First-principles data

Task: estimate the r2SCAN+rVV10 result for the (111) surface of Co6BSn2 (Fm-3m) (17.2 Å film) (remark: doubtful: it includes the strain energy of another functional's geometry).
Answer: E_surf 1.56 J m-2

Q: What does r²SCAN give for the (010) surface of Cu2Ni3Sn2 (Cm) (3.9 Å film)?
A: The E_surf is 1.19 J m-2.

Q: What does mBEEF give for the (100) Cs2CaClI3 surface (No. 71) (10.7 Å thick) (remark: doubtful: it includes the strain energy of another functional's geometry)?
A: The E_surf is 0.19 J m-2.

Task: estimate the r²SCAN result for the (11-20) surface of NiCu3 (R-3m) (6.2 Å film).
Answer: E_surf 2.05 J m-2